First-principles data

Crystal; Symmetry; Functional; Result
ordered SnS0.25Se0.25Te0.5; R-3m, No. 166; DFT-PBEsol; lowest zone-center optical phonon frequency (negative if imaginary) 18.87 1/cm
WAs; P4/nmm, No. 129; LAK; "N(E) within ~0.2 eV of E_F 0.467 states/eV per atom; average electron speed at the Fermi level 6.114 10⁵ m/s"
RbZnAs; P-6m2, No. 187; DFT-PBEsol; "lowest zone-center optical phonon frequency (negative if imaginary) 69.47 1/cm; lattice thermal conductivity at 300 K, averaged over x, y and z 3.453 W/mK; phonon thermal conductivity perpendicular to the c-axis at 300 K 4.360 W/mK; c-axis phonon thermal conductivity κ_ph at T = 300 K 1.637 W/mK; mean κ_lat of the monoisotopic crystal at T = 300 K 3.514 W/mK"
Hg2Cd3S5; R3m; hybrid DFT (HSE06); calculated lowest direct bandgap 1.230 eV